DFT results

Within RPA@r²SCAN, tetragonal V2Si (space group I4/mmm, no. 139) is found to have an enthalpy of formation of -0.40 eV/atom.